{"formula": "Zr atom at the [1-100]-axis symmetric tilt grain boundary on the (11-23) plane of hcp Ru", "case": "substituting for Ru 2.6 Å from the boundary plane, one solute atom per 0.83 nm²", "xc": "r²SCAN", "remark": "this method missed its lab check", "E_seg relative to a substitutional site in bulk Ru (negative if bound) [eV]": -0.27}
{"formula": "Al at the coincidence interface of Ru(0001) with TiN(001)", "case": "substituting on the most open Ru site, one solute atom per 1.01 nm², matched at 16:11 surface cells, rotated by 4.3°, TiN strained by 3.1% and -0.2%", "xc": "r²SCAN", "remark": "not checked against measurements; an idealized interface, with no sites tried inside the TiN", "E_seg relative to a substitutional site in bulk Ru (negative if bound) [eV]": -0.48}